the process CaBr2(g) + e⁻ → CaBr(g) + Br⁺(g) + 2e⁻ was studied in r2SCAN-D4//ωB97X-D3(BJ) (remark: not checked against measurements), where its thermochemical reaction threshold ΔE(0 K) equals 16.24 eV.
Within ωB97M-V//ωB97X-D3(BJ), the gas-phase dissociative ionization e⁻ + Ti(iPr)(OMe)3 → Ti(OMe)3 + iPr⁺ + 2 e⁻ (remark: not checked against measurements) is found to have a thermochemical reaction threshold ΔE(0 K) of 9.25 eV.
the gas-phase ion-pair formation e⁻ + GeH2(OMe)2 → GeH(OMe)2⁺ + H⁻ + e⁻ was studied in B2GP-PLYP-D3(BJ)//ωB97X-D3(BJ) (remark: not checked against measurements), where its thermochemical reaction threshold ΔE(0 K) equals 9.89 eV.
Within r2SCAN-D4//ωB97X-D3(BJ), the gas-phase dissociative electron attachment e⁻ + InBr3(SMe2) → InBr3⁻ + Me2S (remark: not checked against measurements) is found to have a thermochemical reaction threshold ΔE(0 K) of -1.43 eV.
Within CCSD(T)//ωB97X-D3(BJ), the gas-phase ion-pair formation e⁻ + GaMe2(PH3) → GaMe(PH3)⁺ + CH3⁻ + e⁻ (remark: not checked against measurements) is found to have a thermochemical reaction threshold ΔE(0 K) of 8.53 eV.
Within CCSD(T)//ωB97X-D3(BJ), ion-pair production in the gas phase (e + TaFCl2 → TaCl2⁺ + F⁻ + e) (remark: not checked against measurements; a ground state's spin is unsure) is found to have a thermochemical reaction threshold ΔE(0 K) of 10.89 eV.
the gas-phase dissociative ionization e⁻ + Ru(acac)2 → Ru(acac) + acac⁺ (rearranged) + 2 e⁻ (acac: acetylacetonato) was studied in r2SCAN-D4//ωB97X-D3(BJ) (remark: not checked against measurements; a ground state's spin is unsure), where its thermochemical reaction threshold ΔE(0 K) equals 13.17 eV.
Within ωB97M-V//ωB97X-D3(BJ), the process CF3COOH(g) + e⁻ → CF3CO2(g) + H⁺(g) + 2e⁻ (parent molecule: trifluoroacetic acid) is found to have a thermochemical reaction threshold ΔE(0 K) of 18.30 eV.